Calculated properties

tetragonal Ca2PdAuN in P4/mmm; r²SCAN; nearest-neighbour bond length d(Pd–N): 1.99 Å; nearest-neighbour bond length d(Ca–N): 2.44 Å; nearest-neighbour bond length d(Ca–Au): 3.15 Å